formula  symmetry  case  experiment  functional  vacuum work function [eV]
(100) Tl<sub>2</sub>PbSnTe<sub>4</sub> surface  No. 12  14.8 Å film  -  GGA-PBEsol  4.18
rock-salt NbC  Fm-3m  (110) surface, 12.6 Å film  NbC (Fm-3m): work function = 3.8 eV  GGA-PBEsol  3.92
NbIrGe  Pnma  (010) surface, 5.9 Å film  -  revPBE  4.50
L12 Fe3Pt  Pm-3m  (111) surface, 8.5 Å film  -  GGA-PBEsol  5.01